Simulation summary

1. Nb3CAs (space group Cmcm): PET-OMAD-S (machine-learned potential) (remark: without LO-TO splitting) maximum zone-center phonon frequency (no LO-TO splitting) 691 cm⁻¹